{"compound": "Ge2IrSi21O48", "space_group": "C2", "method": "DFT (r2SCAN)", "density [g/cm³]": 3.06, "energy relative to the most stable decomposition products [meV atom⁻¹]": 69, "cohesive energy [eV per atom]": 6.23}
{"compound": "zinc-blende InAs", "space_group": "F-43m", "method": "r2SCAN+rVV10", "calculated band gap Eg [eV]": 0.11, "measured": "band gap 0.36 eV (cubic, 300 K)"}
{"compound": "SrMgPt", "space_group": "Pnma", "method": "DFT (r2SCAN)", "elastic shear modulus [GPa]": 27, "Young's modulus of elasticity [GPa]": 70}
{"compound": "NiAsO3", "space_group": "R-3, #148", "method": "r2SCAN+U", "elastic shear modulus [GPa]": 34, "Young's modulus of elasticity [GPa]": 87}